{"formula": "delta-AlLiO₂", "xc": "hybrid DFT (HSE06)", "theoretical smallest direct band-gap energy Eg,dir [eV]": 8.37, "mass per unit volume [g/cm3]": 3.54, "E_compound − E_competing phases [meV atom⁻¹]": 34, "expt.": "density = 3.51 g/cm³ (δ)"}